Compound  Space group  System  Method  Result
DyOF  R-3m  at 300 K  r2SCAN  frequency below which phonons contribute 50% of κL 69 1/cm; frequency below which phonons contribute 90% of κL 187 1/cm
tetragonal AgCu2PSe4  I-42m, no. 121  -  r2SCAN  √⟨u²⟩ per Cartesian component for Ag at 0 K 0.055 angstrom; √⟨u²⟩ per Cartesian component for Cu at 0 K 0.056 angstrom; √⟨u²⟩ per Cartesian component for P at 0 K 0.048 angstrom; √⟨u²⟩ per Cartesian component for Se at 0 K 0.045 angstrom
ZrRhBi  F-43m  electrons  HSE06 + spin-orbit coupling  largest ratio of power factor to scattering time at 300 K 22 ×10¹⁰ W/(m K² s); largest ratio of power factor to scattering time at 600 K 62 ×10¹⁰ W/(m K² s); largest ratio of power factor to scattering time at 900 K 98 ×10¹⁰ W/(m K² s)
half-Heusler LiCdSb  -  -  r2SCAN+rVV10  specific heat capacity at constant volume cV (T = 298 K) 0.294 J/(g K)